| crystal | space group | system | experiment | theory | remark | result |
|---|---|---|---|---|---|---|
| barium lutetium oxide BaLu₂O₄ | Pnma, No. 62 | - | - | r²SCAN | - | net magnetization 0.00 Bohr magnetons per atom |
| Fe5Si3 | P63/mcm | - | ordered moment 1.55 μB (Mn5Si3 type, for Fe, other of two inequivalent Fe sites), saturation magnetisation 0.75 T | r²SCAN | - | maximum local magnetic moment 2.46 μ_B; saturation magnetization 0.00 T; absolute spin polarisation at the Fermi level 0.00 %; min(E_non-FM) − E_FM -11 meV per magnetic atom |
| D03 FeCo₃ | - | (110)-oriented surface | - | r²SCAN | - | r²SCAN adsorption energy of O -0.57 eV |
| SrAgSF | P4/nmm, No. 129 | - | - | HSE06 | - | calculated lowest direct bandgap 2.37 eV; calculated electronic band gap E_g with SOC included 2.36 eV |
| Sc-Mg compound ScMg₃ | Pm3̄m, No. 221 | - | - | r²SCAN | - | ΔE_f -0.03 eV per atom |
| Bi4Ru6O19 | P1 | - | - | r²SCAN | - | maximum local magnetic moment 0.92 μ_B; saturation magnetization 0.00 T |
| Ag7CuP8N16 | P-4 | (111) surface | - | r²SCAN | may be polar | surface energy γ 1.45 J m-2 |
| Mg₅PdCd₄Si₁₀P₂₀ | I4̄, No. 82 | neutral Mg monovacancy, magnesium chemical potential at its upper limit | - | r²SCAN | - | formation energy 3.93 eV |
| lanthanum silicide LaSi | Cmcm, No. 63 | - | - | r2SCAN+rVV10 | - | shear modulus μ 46 GPa; Young's modulus E 114 GPa |
| Rh-Ir compound RhIr₂ | P6₃/mmc, No. 194 | - | - | r²SCAN | - | net magnetization 0.00 Bohr magnetons per atom |
| In4AsP3 | Pmn21 | - | - | r2SCAN+rVV10 | - | shear modulus μ 32 GPa; Young's modulus E 83 GPa |
| Sr4YBiSe4 | I4/m | - | - | HSE06 | - | calculated lowest direct bandgap 1.73 eV; calculated electronic band gap E_g with SOC included 1.17 eV |
| KVO₂(OH)₂ | Fdd2, No. 43 | - | - | r²SCAN | - | bulk elastic modulus 26 GPa |
| K2NiF4-type Ca₂SiO₄ | - | - | Ca2SiO4 (orthorhombic): density 2.97 g/cm³ (second of two orthorhombic forms listed) | r²SCAN | - | calculated density 3.87 g cm⁻³; energy above the convex hull of competing phases 157 meV atom⁻¹; cohesive energy E_c 6.04 eV per atom |
| TlAl7P8S32 | P-4 | - | - | HSE06+D3 | - | calculated electronic band gap E_g with SOC included 3.09 eV; energy above the convex hull of competing phases 23 meV atom⁻¹ |
| Ba2SrH6 | P-62m | - | - | r²SCAN | - | ΔE_f -0.64 eV per atom |
| gallium aluminum oxide Ga₁₁AlO₁₈ | Cm, No. 8 | - | - | r2SCAN+rVV10 | - | volume 10.3 A^3/atom |
| Mg2HfSn3I14 | P1 | - | - | HSE06 | - | volume 45.2 A^3/atom |
| Ca₄H₅(NH)(NH₂) | Cm, No. 8 | - | - | r²SCAN | - | r2SCAN high-frequency relative permittivity 3.72 |
| titanium thallium boride Ti₃Tl₂B₄ | R3̄m, No. 166 | (0001)-oriented surface | - | r²SCAN | - | work function 4.18 eV |
| lithium hafnium oxide Li₂HfO₃ | C2/c, No. 15 | (131)-oriented surface | - | r²SCAN | - | valence band maximum below the vacuum level 5.79 eV |
| ScTiN | F-43m | - | - | r²SCAN | - | bulk elastic modulus 128 GPa |
| mercury gallium selenide HgGa₂Se₂ | R3̄m, No. 166 | - | - | r2SCAN+rVV10 | - | ΔE_f -0.49 eV per atom |
| PbBAsO5 | P31 | neutral O vacancy | - | r²SCAN | - | vacancy-induced Δμ_tot 0.00 μ_B |
| Ga3Ti8N6 | P-6m2 | (0001) surface | - | r²SCAN | on (0001), next to Ga | ΔE‡_diss from H₂O(g) (r²SCAN) 0.08 eV; r2SCAN H₂O* dissociation barrier 0.51 eV; E_TS for H₂O dissociation in r2SCAN 0.08 eV; r2SCAN dissociative adsorption energy of H₂O (adjacent fragments) -0.90 eV |
| niobium vanadium oxide Nb₃V₅O₂₀ | P4, No. 75 | - | - | r2SCAN+rVV10 | - | bulk elastic modulus 50 GPa |
| BaLuYSn₂Se | I4̄m2, No. 119 | - | - | r2SCAN+rVV10 | - | net magnetization 0.00 Bohr magnetons per atom |
| titanium aluminum germanide TiAl₂Ge | Pmma, No. 51 | - | - | r²SCAN | - | net magnetization 0.00 Bohr magnetons per atom |
| Rb4Nb9O16 | Cm | - | - | r²SCAN | - | bulk elastic modulus 114 GPa |
| nickel tin oxide NiSnO₃ | R3̄, No. 148 | - | - | HSE06 | - | volume 11.1 A^3/atom |
| CaHf31C16N16 | Cm | - | - | r²SCAN | - | ΔE_f -1.54 eV per atom |
| barium silver phosphide BaAgP | P6₃/mmc, No. 194 | (101̄2)-oriented surface | - | r²SCAN | - | valence band maximum below the vacuum level 3.05 eV |